Simulation summary

1. Zn₂YSbO₆ (R3, no. 146): r2SCAN meta-GGA V/N 11.6 Å³ per atom
2. Mg6Ag5Tl (P4/mmm): r2SCAN meta-GGA ρ 6.48 g/cm^3, energy relative to the most stable decomposition products 8 meV atom⁻¹, E_coh 2.40 eV atom⁻¹, total density of states (TDOS) at EF 0.28 per eV per atom
3. thorium oxysulfide (ThOS) (P4/nmm, no. 129): r2SCAN meta-GGA formation enthalpy -3.36 eV atom⁻¹
4. SrBa₅O₆ (C2/m, no. 12): Boltzmann equation in r2SCAN r2SCAN average phonon linewidth-to-frequency ratio at 300 K 8.7 %
5. Au₃Pd₄ (Immm, no. 71): GGA-PBEsol magnetic moment 0.00 μ_B/atom
6. HoLiSe₂ (R-3m, no. 166): r2SCAN meta-GGA (remark: 4f levels left out) calculated Eg 1.99 eV
7. Sc₄LiSe₅S (C2/m, no. 12): r2SCAN meta-GGA shear elastic modulus 44 GPa, elastic modulus (E) 107 GPa
8. SnHgCu₂Te₄ (I-42m, no. 121), wavelength: 250, thickness: 10: GGA-PBEsol (remark: only rough, in a semimetal) Ep,mid/Ep,max of the three principal plasma energies 1
9. CsSi₃As₃ (Pbam, no. 55): r2SCAN meta-GGA calculated Eg 1.52 eV
10. CeTl₂Se₃ (P2₁/m, no. 11): HSE06, with r2SCAN's spin-orbit correction calculated band gap energy Eg of the photodiode material 0.93 eV
11. TlNa₂Cl₃ (P-3m1, no. 164): optB86b-vdW formation enthalpy -1.70 eV atom⁻¹
12. Au₇Ag₂ (P-31m, no. 162): r2SCAN meta-GGA formation enthalpy -0.04 eV atom⁻¹